Computed values

formula & symmetry & case & method & remark & result \\
\hline
amorphous Ga-Zn oxide (Ga:Zn = 1:5) & - & Zn atom (with a share of the trapped electrons; neighbours O at 1.94, 1.98 and 2.46 Å; nearest metal Ga at 2.42 Å; 1.51 Å from the defect) at an O vacancy with one H 2.8 Å away (charge -1; as H on metal; the missing O was bonded to 1 Ga and 2 Zn; the metals nearest to the vacant site are Zn at 1.5 Å, Ga at 1.6 Å, Zn at 1.9 Å, Zn at 3.2 Å and Zn at 3.5 Å) & r2SCAN & such values missed their lab check; a learned potential made the glass; metals trap two of the electrons, and in HSE06 such forms are almost never as stable as charge +1 & QCC C_Q for Zn-67 24.1 MHz; η (EFG) 0.09 \\
a-InGaZnO (In:Ga:Zn = 1:3:2) & - & Zn atom (bonded to 3 O and 1 H; to 4 O without the defect; 1.75 Å from the defect) at an O vacancy holding two H (charge 0; as two H on metals; the missing O was bonded to 1 Ga and 3 Zn; nearest metals Zn at 1.7 Å, Zn at 2.0 Å, Ga at 2.3 Å, Zn at 2.9 Å and Ga at 3.2 Å) & r2SCAN & not checked against measurements; a learned potential made the glass; with the core hole its sign may differ & Zn 1s XPS binding energy shift (initial-state approximation) referenced to the mean of all Zn sites in the defect-free film 0.22 eV; change in the atom's initial-state Zn 1s binding energy on introducing the defect 0.24 eV \\
a-InGaZnO (In:Ga:Zn = 3:1:2) & - & O atom (bonded to 3 In; 3.09 Å from the defect) at an O vacancy holding two H (charge 0; as two H on metals; the missing O was bonded to 2 In, 1 Ga and 1 Zn; nearest metals In at 2.0 Å, In at 2.2 Å, Ga at 2.3 Å, Zn at 2.8 Å and Ga at 3.3 Å) & HSE06 on r2SCAN geometries & such values missed their lab check; a learned potential made the glass; includes a lasting rearrangement of the glass & oxygen-17 quadrupolar coupling C_Q 4.56 MHz \\
vapor-phase conversion of WHBr4 and SiH4 into WH2Br3 and SiH3Br by exchange of ligands & - & - & transition-state theory with Eckart tunneling on ωB97M-V//ωB97X-D3(BJ) (ωB97X-V for some structures) & not checked against measurements; strong spin-orbit coupling is left out & log10 of the reaction efficiency k/k_coll at 100 °C in the high-pressure limit -10.8; log10 of the reaction efficiency k/k_coll at 200 °C in the high-pressure limit -9.4; log10 of the reaction efficiency k/k_coll at 300 °C in the high-pressure limit -8.5; log10 of the reaction efficiency k/k_coll at 400 °C in the high-pressure limit -7.8 \\
bare Ge(100) in the p(2×2) buckled-dimer reconstruction & - & Si atom (in C4H13N2Si; bonded to H and 2 N, and to Ge of the surface) of the adsorbed product of the step SiH(NMe2)3 → SiH(NMe2)2* + NMe2*, coverage 0.78 per nm² & r2SCAN ΔSCF on r2SCAN+rVV10 geometries & its lab check passed, but had no case like this; the product may have lower forms & Si 2p3/2 binding energy (referenced to the vacuum level of the adsorbate-free surface, calibrated to one measured line) 105.84 eV \\
amorphous In-Ga-Zn oxide (In:Ga:Zn = 1:1:2) & - & Zn atom (bonded to 4 O; 3.53 Å from the defect) at an O vacancy (charge +2; the missing O was bonded to 2 In and 1 Ga; nearest metals In at 2.3 Å, In at 2.3 Å, Ga at 3.2 Å, Ga at 3.3 Å and Ga at 3.3 Å) & r2SCAN & such values missed their lab check; a learned potential made the glass; includes a lasting rearrangement of the glass & QCC C_Q for Zn-67 27.5 MHz; η (EFG) 0.47 \\
amorphous oxide of Ga and Zn in the atomic ratio 1:2 & - & O atom (neighbours Ga at 1.95 Å (which has 4 O), Ga at 1.95 Å (4 O), Ga at 1.97 Å (3 O), Zn at 2.20 Å (4 O); 2.59 Å from the defect) at an O vacancy (charge 0; the missing O was bonded to 2 Ga and 2 Zn; nearest metals Ga at 1.6 Å, Ga at 1.7 Å, Zn at 2.6 Å, Zn at 2.8 Å and Zn at 3.3 Å) & LAK with a full core hole on r2SCAN geometries & such values missed their lab check; a learned potential made the glass; includes a lasting rearrangement of the glass & change in oxygen K-edge X-ray absorption onset energy from that of the same atom without the defect 0.08 eV; O K-edge absorption centroid shift relative to the same atom without the defect -0.36 eV \\
Ga substituting for Si near the Si3N4/GaN interfaces on both polar faces & - & 5.6 Å into the amorphous Si3N4 from interface 1, the Ga face, (0001), of GaN against Si3N4, at a site bonded to 4 N, Fermi level at the VBM of GaN, against α-Ga and Si & r2SCAN & one site in one model; not checked against measurements & E^f (q = 0) 1.88 eV; E^f (q = -1) 2.90 eV \\
Ti2AlC & P63/mmc & MAX-phase structure & RPBE & - & length of lattice vector a 3.085 angstrom; c-axis length 13.837 angstrom \\
hexagonal NbN & P-6m2, No. 187 & rhenium dopant on a niobium site, rich limits set by the pure elements or spontaneous vacancies, ignoring other compounds & PBEsol on r2SCAN geometries & not checked against measurements & solution energy of Re under Nb-rich conditions, relative to bulk Re 2.71 eV; solution energy of Re under N-rich conditions, relative to bulk Re 0.05 eV \\
amorphous In-Zn oxide (In:Zn = 2:1) & - & O atom (of a hydroxyl; neighbours Zn at 1.99 Å (which has 4 O), In at 2.30 Å (6 O), In at 2.46 Å (6 O); H at 0.983 Å; 0.98 Å from the defect) at interstitial H (charge +1; as a hydroxyl; nearest metals Zn at 2.4 Å, Zn at 2.6 Å, In at 2.7 Å, In at 2.9 Å and In at 2.9 Å) & LAK on r2SCAN geometries & such values missed their lab check; a learned potential made the glass & oxygen-17 quadrupolar coupling C_Q -5.55 MHz; η (EFG) 0.36 \\
cubic Rh & Fm-3m, No. 225 & A-step kink (close-packed edge, square microfacet) on (111) terraces, unreconstructed, from the vicinal (15 13 23) surface with kinks 12.0 Å apart and terraces 8.7 Å wide & PBEsol & the same calculation in r2SCAN+rVV10 missed its lab check; not converged with the slab's thickness or the k-mesh & energy cost of forming a single kink 236 meV; estimated mean separation of thermally excited kinks (25 °C, independent-kink approximation) 1300 nm; estimated mean separation of thermally excited kinks (200 °C, independent-kink approximation) 43 nm; estimated mean separation of thermally excited kinks (400 °C, independent-kink approximation) 8.0 nm \\